With HISS, we obtain for a near-interfacial C_i defect in the SiO₂-on-4H-SiC(1-100) structure (at a depth of 1.0 Å in amorphous SiO₂ from interface 2, first shell of 1 C + 3 Si for defect charge +2 and 1 C + 2 Si for -2) (remark: one site in one model; includes a wider rearrangement of the stack; the defect moves or rebonds away from this site; not converged with the cell's size; its depth differs with its charge; the same calculation in HSE06 missed its lab check) a (+2/0) charge transition level above the VBM of 4H-SiC of 0.49 eV.